Computed values

According to PBEsol on HSE06 geometries, the S–vacancy complex (S_C–Vac_Si) in 4H-silicon carbide (4H polytype, charge 0, spin 1, on the hexagonal site of C and the hexagonal site of Si, about Cs symmetry, nucleus: C with 4 Si at 1.88 to 1.90 Å, 2.95 Å from the atom with the most spin, mean of 2 alike) has an isotropic ¹³C hyperfine coupling a of 6.34 MHz, an axial ¹³C hyperfine coupling b (A∥ = a + 2b) of 2.49 MHz and a net spin on the atom (in its Voronoi cell) of 0.045 electrons. At the RPBE//rev-vdW-DF2 level, the reaction Al(N(CH3)2)2(dmap)* → Al(N(CH3)2)2* + dmap* on Al-terminated NiAl(100) (dmap: 1-dimethylamino-2-propoxide) shows an activation barrier from the adsorbed reactant of 0.30 eV and an energy of the transition state relative to the gas-phase reactant of -0.90 eV.